Simulation summary

Formula	Space group	System	observed	Theory	Calculated E_g [eV]
Mg₃Lu₄Al	P4/mmm	-	-	DFT-HSE06	0.00
TiSiC₂	P6₃mc	-	-	GLLB-SC	2.21
Li₂PdSe₂	Cmc2₁	-	-	rev-vdW-DF2	0.30
Sr₂CoNbO₆	Fm-3m	-	-	CAM-B3LYP	6.85
Cs₃RbPd₂H₄	Amm2	-	-	DFT-HSE06	1.86
SnGeSSe₃	P3m1	+0.8% biaxial strain in the (0001) plane	-	HSE12s	0.60
C₂₂H₁₄N₂	P2₁/c	at 6 GPa	-	HSE06+D3(BJ)	2.52
C2H7ClN4O5	P21/c	at 2 GPa	-	DD-RSH-CAM	9.19
WMo₂S₆	-	nanosheet	-	PBEsol+DMFT	1.52
HfSiO₄	Pmmm	-	HfSiO4 (amorphous): band gap = 6.0 eV	PBE0	4.44
TiIrCuIn	F-43m	+0.8% biaxial strain in the (111) plane	-	vdW-DF3-opt1	0.00
ZnTe	P4₂/mnm	-	ZnTe (zincblende, F-43m): band gap = 2.3 eV	DFT-HSE06	2.43
CrAl₄	I4/m	-	-	DFT-PBEsol	0.00
chalcopyrite-type ZnSnSb₂	-	+0.8% uniaxial strain along [110]	unstrained ZnSnSb2 (chalcopyrite, I-42d): band gap = 0.4 eV	HISS	0.85
perovskite Ti₃AlN	-	+3.6% uniaxial strain along [001], other dimensions held	-	DFT-r2SCAN	0.00
H₈NC₃Cl	P2₁/c	-1.2% uniaxial strain along [010]	-	DFT-r2SCAN	6.10